wurtzite AlSb
functional: PBE
lowest optical phonon at the zone centre (negative if imaginary): 47.29 cm⁻¹

zinc blende GaN (F-43m, cubic), P = 8 GPa
functional: PBEsol
lattice constant a: 4.438 Å
density: 6.361 g/cm³
mean distance to the nearest neighbour: 1.922 Å
shortest distance from Ga to its first shell of neighbours: 1.922 Å
longest distance from Ga to its first shell of neighbours: 1.922 Å
change in volume: -3.821 %
experiment: GaN (cubic, F-43m) at ambient pressure: a = 4.5 Å; GaN (zincblende, F-43m) at ambient pressure: density = 6.095 g/cm³